Calculations on CaIr$_2$SiSn (space group No. 107) with PET-OMAD-S (machine-learned potential) yield a second-order elastic constant C$_{44}$ of 54.71 GPa, a Poisson's ratio (Hill) of 0.280, a polycrystalline P-wave velocity of 4.377 km/s, a S-wave velocity of the polycrystalline material of 2.420 km/s and a Debye characteristic temperature from elastic data of 302.2 K. With PBEsol, we obtain for monoclinic BiBaO$_3$ (space group No. 12) (under biaxial strain of +2% in the (001) plane, other dimensions fixed) a lowest zone-center optical phonon frequency (negative if imaginary) of 37.12 cm⁻¹. Calculations on TiVWC$_3$ (space group No. 174) with AM05 yield a net magnetic moment μ of 0.00 μB/atom. Calculations on LiSnNO (space group R3m) (on the lattice of LiGeNO) with B1WC yield a calculated E$_g$^dir of 2.787 eV. Calculations on Pb$_3$Si$_4$ (space group No. 166) with r2SCAN yield a volume per atom of 28.3 Å³/atom. With LDA, we obtain for PdCo3Si4 (space group R3) a N(E) within ~0.2 eV of E$_F$ of 0.431 states/eV per atom. With PBEsol, we obtain for HgCa$_2$F$_6$ (space group No. 71) (+1.2% (001) biaxial strain) a lowest zone-center optical phonon frequency (negative if imaginary) of 89.39 cm⁻¹, an average high-frequency dielectric constant of 2.725 and a static refractive index n(0) averaged over directions of 1.651. With HSE06+D3(BJ), we obtain for InSiTe$_3$ (space group No. 148) an E$_{form}$ of -0.28 eV/atom. Calculations on Al$_4$GaPdSc (space group No. 123) with HSEsol+SOC yield a volume per atom of 16.7 Å³/atom. With GFN1-xTB (tight binding), we obtain for SnGe3 (space group R-3m) (+3% uniaxial strain along [11-20]) a volume per atom of 26.6 Å³/atom. With r2SCAN, we obtain for CsH$_2$As (space group No. 38) a static dielectric constant κ of 9.0. With LDA, we obtain for RbKCl$_2$F$_2$ (space group No. 63) an electron band mass of 1.28 mₑ. With HSE06, we obtain for Ba2InPO6 (space group Fm-3m) (+2.25% biaxial strain in the (001) plane) (remark: without LO-TO splitting) a highest Γ-point phonon frequency of 751 cm⁻¹. Calculations on Ga$_6$NP$_2$As$_3$ (space group No. 156) with PET-OMat-S (machine-learned potential) yield an E$_{form}$ of -0.24 eV/atom. Calculations on Sn$_3$Pb$_3$S$_4$Se$_2$ (space group No. 156) (uniaxial strain ε = +1% along [0001]) with r2SCAN yield a volume per atom of 26.8 Å³/atom. With HSE06, we obtain for Ti$_6$C (space group No. 65) a N(E) within ~0.2 eV of E$_F$ of 0.488 states/eV per atom.